| formula | space group | functional | D(E) averaged from about 0.4 eV below to about 0.4 eV above E_F [states/eV per atom] |
|---|---|---|---|
| tetragonal intermetallic CaTiNbIr2 | I-4m2 | r2SCAN+SOC | 0.584 |